Calculated properties

Q: What does DFT (PBEsol) give for alpha′-CoFe?
A: The ΔEf is -0.03 eV per atom.

Task: estimate the rev-vdW-DF2 result for orthorhombic Bi1 F6 N1 Se2 [No. 65].
Answer: ΔEf -1.18 eV per atom

Q: What does AM05 give for HgZnSeTe [C2] (P1 order with 50% unlike pairs) (remark: doubtful: it includes the strain energy of another functional's geometry)?
A: The ΔEf is -0.29 eV per atom.

Q: What does DFT (r2SCAN) give for monoclinic In1 P1 S1 [No. 12] (remark: doubtful: it includes the strain energy of another functional's geometry)?
A: The ΔEf is -0.37 eV per atom.

Task: estimate the DFT (r2SCAN) result for hexagonal Ba1 Ge2 [No. 191].
Answer: ΔEf -0.54 eV per atom

Q: What does DFT (r2SCAN) give for Ba3Sr2CdO6 [C2]?
A: The ΔEf is -2.57 eV per atom.

Task: estimate the hybrid DFT (HSE06) result for orthorhombic Al2 In2 N1 Sb3 [No. 25] (remark: doubtful: it includes the strain energy of another functional's geometry).
Answer: ΔEf -0.16 eV per atom

Task: estimate the AM05 result for tetragonal Al1 Co4 Ti5 [No. 123] (remark: doubtful: it includes the strain energy of another functional's geometry).
Answer: ΔEf -0.37 eV per atom

Q: What does AM05 give for orthorhombic Ge1 Ni7 [No. 25] (remark: doubtful: it includes the strain energy of another functional's geometry)?
A: The ΔEf is -0.14 eV per atom.

Task: estimate the revTPSS result for cubic Ir4 N1 [No. 221].
Answer: ΔEf 0.87 eV per atom

Task: estimate the DFT-LDA result for orthorhombic Se4 Ti1 W1 [No. 65].
Answer: ΔEf -0.53 eV per atom

Q: What does SevenNet-0 (machine-learned potential) give for hexagonal Cu1 Si1 Ta1 [No. 194]?
A: The ΔEf is -0.22 eV per atom.

Q: What does AM05 give for monoclinic Au8 Fe3 [No. 12] (remark: doubtful: it includes the strain energy of another functional's geometry)?
A: The ΔEf is 0.16 eV per atom.

Task: estimate the DFT (r2SCAN) result for Nb7Sn [I4/mmm].
Answer: ΔEf -0.06 eV per atom

Q: What does r²SCAN+D3(BJ) give for orthorhombic Al5 Ge4 Rh2 Sn1 Y6 [No. 38]?
A: The ΔEf is -0.95 eV per atom.

Task: estimate the PET-OMAD-S (machine-learned potential) result for Sr4CaCd [P4/mmm].
Answer: ΔEf -0.10 eV per atom

Task: estimate the TPSS result for FeRhNi2 [P4/mmm] (remark: doubtful: it includes the strain energy of another functional's geometry).
Answer: ΔEf -0.06 eV per atom

Task: estimate the DFT (r2SCAN) result for β-MnO2 [No. 136] (remark: doubtful: it includes the strain energy of another functional's geometry).
Answer: ΔEf -2.02 eV per atom
When MnO2 (P42/mnm) is measured, the formation enthalpy is -520 kJ/mol (pyrolusite, 298 K).

Task: estimate the DFT (r2SCAN) result for tetragonal Al2 S1 Sn1 [No. 122].
Answer: ΔEf -0.35 eV per atom

Q: What does DFT (PBEsol) give for orthorhombic C1 Si2 Sn1 [No. 25]?
A: The ΔEf is 0.73 eV per atom.

Q: What does vdW-DF-cx give for orthorhombic Ge1 Pd3 Sr1 [No. 74] (remark: doubtful: it includes the strain energy of another functional's geometry)?
A: The ΔEf is -0.59 eV per atom.

Task: estimate the DFT-LDA result for Y2Pt3PdGa2 [P3m1].
Answer: ΔEf -1.05 eV per atom

Q: What does RPA@r²SCAN give for rhombohedral Al1 Na1 S2 [No. 160]?
A: The ΔEf is -1.45 eV per atom.

Q: What does PBE+U give for orthorhombic Cu8 Gd7 Ge10 [No. 65]?
A: The ΔEf is -0.60 eV per atom.

Q: What does DFT (r2SCAN) give for tetragonal Al2 Pb1 S4 [No. 97]?
A: The ΔEf is -1.12 eV per atom.

Q: What does DFT-LDA give for orthorhombic As4 Hf1 Nb1 Ti4 Zr2 [No. 38] (remark: doubtful: it includes the strain energy of another functional's geometry)?
A: The ΔEf is -0.95 eV per atom.

Task: estimate the DFT-LDA result for tetragonal As4 Cd2 Pb1 Si1 [No. 121] (remark: doubtful: it includes the strain energy of another functional's geometry).
Answer: ΔEf 0.02 eV per atom

Task: estimate the SCAN result for TaW3C2N2 [Cm] (remark: doubtful: it includes the strain energy of another functional's geometry).
Answer: ΔEf -0.48 eV per atom

Task: estimate the hybrid DFT (HSE06) result for tetragonal La2 O4 Pt1 [No. 139] (remark: doubtful: it includes the strain energy of another functional's geometry).
Answer: ΔEf -2.37 eV per atom

Task: estimate the PET-MAD-S 1.6+D3(BJ) (machine-learned potential) result for monoclinic N6 Zn1 [No. 5].
Answer: ΔEf 0.31 eV per atom
Experimentally, N6 Zn1 (phase not stated) has a formation enthalpy of 52 kcal/mol (298.15 K).

Task: estimate the PET-OMat-S (machine-learned potential) result for tetragonal Cd1 Ga1 Ni4 Ti2 [No. 123].
Answer: ΔEf -0.25 eV per atom

Q: What does rSCAN give for orthorhombic B1 Ba1 F5 [No. 31] (remark: doubtful: it includes the strain energy of another functional's geometry)?
A: The ΔEf is -3.64 eV per atom.